r2SCAN with a full core hole gives an O atom (neighbours Ga at 1.87 Å (which has 5 O), In at 2.05 Å (5 O), In at 2.14 Å (6 O); 1.94 Å from the defect) at an O vacancy (charge +2; the missing O was bonded to 3 In; nearest metals In at 2.3 Å, In at 2.5 Å, In at 2.7 Å, In at 3.2 Å and Ga at 3.5 Å) in a-InGaZnO$_4$ model prepared by cooling at 270 K/ps (1 eV broadening, energy scale calibrated to ZnO's measured peak) (remark: such values missed their lab check; a learned potential made the glass) an onset of the O K-edge absorption (where the cross-section reaches 0.25 Mb) of 531.29 eV, a centroid of the O K-edge absorption (over 528 to 548 eV) of 538.79 eV, a peak energy of the O K-edge absorption (1st of 4 peaks) of 533.6 eV, a peak energy of the O K-edge absorption (2nd of 4 peaks) of 537.8 eV, a peak energy of the O K-edge absorption (3rd of 4 peaks) of 540.5 eV and a peak energy of the O K-edge absorption (4th of 4 peaks) of 546.3 eV.
r2SCAN with half a core hole predicts that the mean spectrum of 8 random O atoms in amorphous oxide of In and Zn in the atomic ratio 1:1 (defect-free, quenched sample 4, 1 eV broadening, energy scale calibrated to ZnO's measured peak) (remark: such values missed their lab check; a learned potential made the glass) has an onset of the O K-edge absorption (where the cross-section reaches 0.25 Mb) of 531.42 eV, a centroid of the O K-edge absorption (over 528 to 548 eV) of 538.41 eV, a peak energy of the O K-edge absorption (1st of 2 peaks) of 534.1 eV and a peak energy of the O K-edge absorption (2nd of 2 peaks) of 536.8 eV.
r2SCAN with half a core hole predicts that an O atom (neighbours Ga at 1.95 Å (which has 4 O), In at 2.15 Å (5 O), In at 2.18 Å (5 O), In at 2.25 Å (6 O)) in a-In–Ga–Zn–O with cation ratio In:Ga:Zn = 3:1:1 (defect-free, quenched sample 4, 1 eV broadening, energy scale calibrated to ZnO's measured peak) (remark: such values missed their lab check; a learned potential made the glass) has an onset of the O K-edge absorption (where the cross-section reaches 0.25 Mb) of 532.04 eV, a centroid of the O K-edge absorption (over 528 to 548 eV) of 538.77 eV, a peak energy of the O K-edge absorption (1st of 3 peaks) of 533.6 eV, a peak energy of the O K-edge absorption (2nd of 3 peaks) of 538.2 eV and a peak energy of the O K-edge absorption (3rd of 3 peaks) of 540.3 eV.
r2SCAN with half a core hole predicts that an O atom (neighbours Zn at 1.97 Å (which has 4 O), Zn at 2.00 Å (4 O), Zn at 2.02 Å (5 O), In at 2.11 Å (6 O)) in amorphous oxide of In and Zn in the atomic ratio 1:3 (defect-free, quenched sample 1, 1 eV broadening, energy scale calibrated to ZnO's measured peak) (remark: such values missed their lab check; a learned potential made the glass) has an onset of the O K-edge absorption (where the cross-section reaches 0.25 Mb) of 531.79 eV, a centroid of the O K-edge absorption (over 528 to 548 eV) of 538.83 eV, a peak energy of the O K-edge absorption (1st of 3 peaks) of 535.9 eV, a peak energy of the O K-edge absorption (2nd of 3 peaks) of 537.9 eV and a peak energy of the O K-edge absorption (3rd of 3 peaks) of 543.9 eV.
r2SCAN with a full core hole gives an O atom (neighbours In at 2.03 Å (which has 5 O), In at 2.10 Å (6 O), In at 2.10 Å (6 O)) in amorphous In-Ga oxide (In:Ga = 3:1) (defect-free, quenched sample 4, 1 eV broadening, energy scale calibrated to ZnO's measured peak) (remark: such values missed their lab check; a learned potential made the glass) an onset of the O K-edge absorption (where the cross-section reaches 0.25 Mb) of 531.44 eV, a centroid of the O K-edge absorption (over 528 to 548 eV) of 537.99 eV, a peak energy of the O K-edge absorption (1st of 2 peaks) of 533.2 eV and a peak energy of the O K-edge absorption (2nd of 2 peaks) of 537.5 eV.
LAK with a full core hole on r2SCAN geometries predicts that an O atom (neighbours Ga at 1.88 Å (which has 5 O), Zn at 1.92 Å (4 O), In at 2.10 Å (5 O)) in a-In–Ga–Zn–O with cation ratio In:Ga:Zn = 1:1:2 (defect-free, quenched sample 1, 1 eV broadening, energy scale calibrated to ZnO's measured peak) (remark: such values missed their lab check; a learned potential made the glass) has an onset of the O K-edge absorption (where the cross-section reaches 0.25 Mb) of 531.61 eV, a centroid of the O K-edge absorption (over 528 to 548 eV) of 538.90 eV, a peak energy of the O K-edge absorption (1st of 5 peaks) of 533.2 eV, a peak energy of the O K-edge absorption (2nd of 5 peaks) of 535.7 eV, a peak energy of the O K-edge absorption (3rd of 5 peaks) of 538.0 eV and a peak energy of the O K-edge absorption (4th of 5 peaks) of 539.9 eV.
r2SCAN with half a core hole gives an O atom (neighbours Zn at 1.94 Å (which has 5 O), In at 2.04 Å (6 O), In at 2.05 Å (5 O); 3.16 Å from the defect) at an O vacancy (charge 0; the missing O was bonded to 3 In and 1 Zn; nearest metals In at 1.9 Å, In at 2.0 Å, In at 2.4 Å, Zn at 2.7 Å and Ga at 3.6 Å) in a-In–Ga–Zn–O with cation ratio In:Ga:Zn = 4:1:1 (1 eV broadening, energy scale calibrated to ZnO's measured peak) (remark: such values missed their lab check; a learned potential made the glass; it may ionize in a larger cell) an onset of the O K-edge absorption (where the cross-section reaches 0.25 Mb) of 531.09 eV, a centroid of the O K-edge absorption (over 528 to 548 eV) of 538.80 eV, a peak energy of the O K-edge absorption (1st of 5 peaks) of 533.4 eV, a peak energy of the O K-edge absorption (2nd of 5 peaks) of 536.2 eV, a peak energy of the O K-edge absorption (3rd of 5 peaks) of 539.1 eV and a peak energy of the O K-edge absorption (4th of 5 peaks) of 540.9 eV.
r2SCAN with a full core hole gives an O atom (neighbours Ga at 1.93 Å (which has 4 O), Zn at 1.94 Å (3 O), Zn at 2.00 Å (4 O), Zn at 2.16 Å (4 O); 2.61 Å from the defect) at an O vacancy (charge +2; the missing O was bonded to 2 In and 2 Zn; nearest metals Zn at 2.3 Å, In at 2.5 Å, Zn at 2.6 Å, In at 3.1 Å and In at 3.3 Å) in a-In–Ga–Zn–O with cation ratio In:Ga:Zn = 4:2:3 (1 eV broadening, energy scale calibrated to ZnO's measured peak) (remark: such values missed their lab check; a learned potential made the glass) an onset of the O K-edge absorption (where the cross-section reaches 0.25 Mb) of 532.26 eV, a centroid of the O K-edge absorption (over 528 to 548 eV) of 538.43 eV, a peak energy of the O K-edge absorption (1st of 3 peaks) of 534.4 eV, a peak energy of the O K-edge absorption (2nd of 3 peaks) of 538.2 eV and a peak energy of the O K-edge absorption (3rd of 3 peaks) of 542.0 eV.